Q: What does rev-vdW-DF2 give for monolayer ZrS2 on a polar monolayer of CuInP2Se6 (√3×√3 on 1×1 cells, rotated by 30°, the polar layer strained to fit, the polar layer's dipole towards ZrS2, which lies on its side with the Cu) (remark: not checked against measurements; rough, as the gap is nearly or fully closed)?
A: The valence band maximum of ZrS₂ relative to that of the polar layer is -0.981 eV, the valence band maximum of ZrS₂ relative to the vacuum level below the polar layer is -6.741 eV, the conduction-band offset (CBO) of ZrS₂ with respect to the polar layer is -0.863 eV and the E_CB of ZrS₂ on the vacuum scale (zero in the vacuum beneath the polar layer) is -5.615 eV.